Computed values

| crystal | system | method | remark | BDE(0 K) [eV] |
|---|---|---|---|---|
| the gas-phase dissociation IrH → Ir + H | - | ωB97M-V//ωB97X-D3(BJ) | not checked against measurements; includes a large, rough spin-orbit shift | 3.03 |
| gas-phase dissociation n-C4H10 → nPr + CH3 | parent molecule: butane | r2SCAN-D4//ωB97X-D3(BJ) | not checked against measurements | 3.38 |
| gas-phase dissociation ZnF(acac) → ZnF + acac | acac: acetylacetonato | ωB97M-V//ωB97X-D3(BJ) | not checked against measurements | 4.07 |
| gas-phase ZnFCl fragmenting into ZnCl and atomic fluorine | - | B2GP-PLYP-D3(BJ)//ωB97X-D3(BJ) | not checked against measurements | 5.12 |
| loss of OH from CuCl(OH) to give CuCl in the gas phase | - | ωB97M-V//ωB97X-D3(BJ) | not checked against measurements; the double hybrid and the other functionals disagree | 2.46 |
| gas-phase dissociation Te(iPr)Cl → TeCl + iPr | - | ωB97M-V//ωB97X-D3(BJ) | not checked against measurements | 2.08 |
| gas-phase dissociation HfCl3(NHtBu) → HfCl2(NHtBu) + Cl | - | B2GP-PLYP-D3(BJ)//ωB97X-D3(BJ) | not checked against measurements | 5.37 |
| gas-phase dissociation SiCl3(OiPr) → SiCl2(OiPr) + Cl | - | r2SCAN-D4//ωB97X-D3(BJ) | not checked against measurements | 4.69 |